Simulation summary

a substrate-free ZrO2 film with a thickness of 4 cation layers, cut parallel to the (100) plane of the polar Pca21 crystal (polar axis ∥ c, surface O-to-F exchange (2 F per O) at a coverage of 2 exchanged O per 26 Å² on each face) was studied in r2SCAN+rVV10 (remark: not checked against measurements), where its bond length averaged over cation layer 1 as counted from each of the two surfaces equals 2.095 angstrom and its bond length averaged over cation layer 2 as counted from each of the two surfaces equals 2.152 angstrom.
a free-standing (100) film of 8 cation layers cut from tetragonal (P42/nmc) Hf0.5Zr0.5O2 (indexed on a 3.6 × 3.6 × 5.2 Å cell, Hf and Zr in alternate planes, with 2 × (O replaced by 2 F) on each face per 37 Å² cell) was studied in r2SCAN+rVV10 (remark: not checked against measurements; it may have no barrier to the lower form; only metastable), where its bond length averaged over cation layer 1 as counted from each of the two surfaces equals 2.054 angstrom, its bond length averaged over cation layer 2 as counted from each of the two surfaces equals 2.147 angstrom, its bond length averaged over cation layer 3 as counted from each of the two surfaces equals 2.159 angstrom and its bond length averaged over cation layer 4 as counted from each of the two surfaces equals 2.151 angstrom.
a (0001) slab in vacuum with 5 cation layers cleaved from bulk wurtzite GaN (space group P6_3mc) (unpassivated) was studied in r2SCAN+rVV10 (remark: not checked against measurements; it may have no barrier to the lower form; only metastable), where its bond length averaged over cation layer 1 counting inward from the face toward which the polarization points equals 1.922 angstrom, its bond length averaged over cation layer 2 counting inward from the face toward which the polarization points equals 1.940 angstrom, its bond length averaged over cation layer 3 counting inward from the face toward which the polarization points equals 1.937 angstrom, its bond length averaged over cation layer 4 counting inward from the face toward which the polarization points equals 1.930 angstrom and its bond length averaged over cation layer 5 counting inward from the face toward which the polarization points equals 1.893 angstrom.
a freestanding (01-12)-oriented α-Al2O3 (corundum structure, R-3c) film 8 cation layers thick (indexed with a = 4.8 Å, b = 4.8 Å, c = 13.0 Å, coverage of 1 HF per 24 Å² on each surface) was studied in r2SCAN+rVV10 (remark: not checked against measurements), where its bond length averaged over cation layer 1 as counted from each of the two surfaces equals 1.859 angstrom, its bond length averaged over cation layer 2 as counted from each of the two surfaces equals 1.904 angstrom, its bond length averaged over cation layer 3 as counted from each of the two surfaces equals 1.895 angstrom and its bond length averaged over cation layer 4 as counted from each of the two surfaces equals 1.899 angstrom.